Simulation summary

Ag3BiTe4 (#12) | HSE06 (remark: doubtful: it includes the strain energy of another functional's geometry) | energy of formation -0.09 eV/atom